Computed values

| Crystal | Space group | Theory | DOS within ~0.4 eV of E_F [states/eV per atom] |
|---|---|---|---|
| TaSiC2 | P63mc | GGA-PBE | 0.341 |